1. GaInS3 (R-3), +1.5% [0001] uniaxial strain: PBE strain energy 1.469 meV per atom, σ (uniaxial, tension positive) 1.519 GPa
2. InAlPAs (Pmm2): HSE03 theoretical bandgap 1.49 eV
3. wurtzite AlP (P63mc): PBEsol atomic volume 20.5 Å^3/atom
4. FeSe4Ta (P-6m2): LDA N(E) within ~0.2 eV of E_F 0.712 states/eV per atom, spin polarization near E_F -17.06 %, highest spin moment of any atom 1.505 μB
5. ordered W0.5Mo0.5 (Cmme), -1% (010) biaxial strain: EAM (force field) strain energy 5.195 meV per atom, average in-plane stress (tensile positive) -5.375 GPa
6. alpha-Bi: optB88-vdW (remark: doubtful: the k-mesh, or the interpolation on it, may be too coarse) N(E) within ~0.4 eV of E_F 0.191 states/eV per atom
7. MoCrC2 (P63/mmc), +1% biaxial strain in the (0001) plane: PBE (remark: doubtful: the average over energy may be far from the value at the Fermi level itself, and can even change the other way) N(E) within ~0.2 eV of E_F 0.324 states/eV per atom
8. B2 ClCs, +1% (111) biaxial strain: PBE0@PBE theoretical smallest direct gap 7.428 eV; vs experimental value: unstrained ClCs (ClCs type, Pm-3m): band gap = 8.3 eV (mostly low-temperature values)
9. tetragonal perovskite O3SnSr: PBEsol energy difference ΔE with respect to the Pm-3m phase -35.14 meV per atom
10. S2Ti, 2D form: PBEsol electron work function 5.74 eV
11. ordered W0.5Mo0.5O3 (P4mm): PBE (remark: doubtful: the gap is so narrow that the bands may be crossed or inverted) theoretical bandgap 0.09 eV
12. BaNaNbO6Zr (F-43m): SevenNet-0 (machine-learned potential) softest optical mode frequency at q = 0 (negative if unstable) -54.79 cm^-1
13. ordered BaZr0.5Ti0.5O3 (P4/mmm), -3% (001) biaxial strain: PET-OMAD-S+D3(BJ) (machine-learned potential) atomic volume 12.8 Å^3/atom
14. C3Si3Sn2Zr2 (R3m): PBE volumetric mass density 5.137 g cm⁻³, average nearest-neighbour interatomic distance 2.139 angstrom, lattice parameter a 3.307 angstrom, lattice constant c 55.30 angstrom, mean first-shell distance at the Zr site 2.814 angstrom
15. Br12PtRb4Ti (P-3m1), -1.6% (0001) biaxial strain: CHGNet 0.3.0+D3(BJ) (machine-learned potential) atomic volume 30.0 Å^3/atom
16. N4Si2Zr (I-42d): PBE atomic volume 10.7 Å^3/atom